Compound & Theory & Result \\
\hline
Σ3(111) GB in Ir with F and Si co-segregated to the large- and small-volume substitutional sites, respectively, in a 2-fold supercell & PET-MAD (a learned potential) & segregation energy per defect -0.837 eV; boundary energy -1.99 J/m²; excess volume 2.03 Å \\
Σ11(332) grain boundary in Cu with a vacancy at the loose site in a 2-fold supercell & PET-MAD (a learned potential) & segregation energy per defect 0.0414 eV; boundary energy 1.10 J/m²; excess volume 0.405 Å \\
P in a void on the film side of the a-Zr₀.₅₀Si₀.₅₀/Si interface (sample 2, site 2, coordinated by 3 Zr and 3 Si) & a tunnelling model on r2SCAN (VASP, relaxed) & log10 of the contact resistivity in Ω cm² -9.03 \\
sample 2 of silicon contacted by amorphous Ti₀.₆₂Si₀.₃₈ with the Si atom at site 3 of plane 2 (adjacent to 1 Ti and 4 Si) replaced by In & HSE06 + spin-orbit coupling & segregation energy from the bulk -1.01 eV; shift of the electron barrier 0.219 eV \\
Σ17(410) Mo grain boundary doped interstitially with B at position 1 & PET-MAD (a learned potential) & segregation energy per defect -3.33 eV; boundary energy 0.549 J/m²; excess volume 0.275 Å \\
B for Si in plane 3 (site 1, with 4 Si as neighbours) at a contact of amorphous Ti0.50Si0.50 on Si, sample 10 & r2SCAN (VASP, relaxed) & segregation energy from the bulk -0.553 eV; shift of the electron barrier 0.591 eV; volume added by the dopant -11.4 Å³ \\
S-decorated Ru (112̄3) grain boundary (interstitial sites 2 and 3 occupied) & PET-MAD (a learned potential) & segregation energy per defect -1.68 eV; boundary energy -0.327 J/m²; excess volume 1.02 Å \\
O₂/Ti(0001) system at 1/4 ML O precoverage & the mean of r2SCAN and BEEF-vdW & O2 dissociation barrier 0.00 eV; O2 dissociative adsorption energy -11.3 eV; work function before O2 arrives 4.37 eV \\